First-principles data

formula, space group, system, theory, work function [eV]
trigonal Pt2AuZn7, #156, "(11-20) slab, 8.5 Å thin film", r²SCAN+D3(BJ)-ATM+SOC, 4.6
trigonal Co2AgAl, #156, "(11-20) slab, 4.0 Å thin film", r²SCAN+rVV10, 4.4
monoclinic Y4CTe2, #12, "(001) slab, 14.6 Å thin film", vdW-DF-cx, 2.7
TiAl2, P63/mmc, "(10-10) surface, 8.8 Å film", DFT (r2SCAN), 4.1
tetragonal La2Y2Ge2O, #139, "(100) slab, 9.1 Å thin film", hybrid DFT (HSE06), 3.0
Sc5ZrAu4, P4/mmm, "(110) surface, 4.7 Å film", hybrid DFT (HSE06), 3.5
Fe7Ni3, -, "(100)-oriented film, thickness ≈ 13 Å, indexed as {110} in the underlying cubic cell, Co substituted for the outermost Fe", BLYP, 3.8
rhombohedral ordered NiTe0.5Se1.5, #166, "two-dimensional (2D) nanosheet, number of layers: 2", optPBE-vdW, 5.1